First-principles data

When WIr2 (space group Cmcm) is calculated with DFT (r2SCAN), the density is 21.50 g/cm³, the energy above competing phases is 60 meV/atom, the cohesive energy is 7.71 eV/atom and the states at Fermi level is 0.54 per eV per atom.

When MnHg$_2$In$_4$Sn$_2$ (space group #10) is calculated with DFT (r2SCAN), the density is 8.36 g/cm³, the energy above competing phases is 39 meV/atom, the cohesive energy is 2.24 eV/atom and the states at Fermi level is 0.42 per eV per atom.

We ran DFT (PBEsol) on La$_3$Bi$_2$Te$_3$ (space group #129) and found that its density is 7.89 g/cm³, its energy above competing phases is 3 meV/atom and its states at Fermi level is 0.32 per eV per atom.

We ran DFT (r2SCAN) on Y$_2$CuSi$_3$ (space group #187) and found that its density is 4.82 g/cm³, its energy above competing phases is 94 meV/atom, its cohesive energy is 5.06 eV/atom and its states at Fermi level is 0.42 per eV per atom.

When PrRe4B4 (space group P42/n) is calculated with DFT (r2SCAN), the density is 13.09 g/cm³, the energy above competing phases is 26 meV/atom and the states at Fermi level is 0.47 per eV per atom.

When Ba3SbN (space group P63/mmc) is calculated with DFT (r2SCAN), the density is 5.41 g/cm³, the energy above competing phases is 37 meV/atom and the cohesive energy is 3.74 eV/atom.

We ran vdW-DF3-opt2 on Cs$_2$NaS (space group #194) and found that its density is 2.83 g/cm³, its energy above competing phases is 90 meV/atom and its states at Fermi level is 0.35 per eV per atom.

When AuS (space group P21/c) is calculated with r2SCAN+rVV10, the density is 9.38 g/cm³, the energy above competing phases is 27 meV/atom and the cohesive energy is 3.51 eV/atom.

We ran DFT (r2SCAN) on Al3CrZr24N32 (space group I4/mmm) and found that its density is 6.29 g/cm³, its energy above competing phases is 42 meV/atom, its cohesive energy is 6.84 eV/atom and its states at Fermi level is 0.16 per eV per atom.

We ran r2SCAN+U on Pb2Ni3O8 (space group C2/m) and found that its density is 7.29 g/cm³ and its energy above competing phases is 170 meV/atom.

When HgZn$_2$Se$_3$ (space group #136) is calculated with DFT (r2SCAN), the density is 6.03 g/cm³, the energy above competing phases is 58 meV/atom and the cohesive energy is 2.43 eV/atom.

When Mn$_4$Ti$_3$Ge$_2$O$_{18}$ (space group #12) is calculated with r2SCAN+U, the density is 4.78 g/cm³ and the energy above competing phases is 27 meV/atom.